Simulation summary

formula & method & remark & molecular dipole moment [D] \\
\hline
gaseous IrH(O)(CO)3 & ωB97X-D3(BJ) & a species has a lower, rearranged form & 3.43 \\